DFT results

r²SCAN gives In4PAs3 [P-4m2] a lowest optical phonon at the zone centre (negative if imaginary) of 49.99 cm⁻¹, a mean lattice thermal conductivity at 300 K of 25.95 W/(m K), a lattice thermal conductivity across the c axis at 300 K of 27.16 W/(m K), a lattice thermal conductivity along the c axis at 300 K of 23.52 W/(m K) and a mean lattice thermal conductivity at 300 K with a single isotope of each element of 26.00 W/(m K).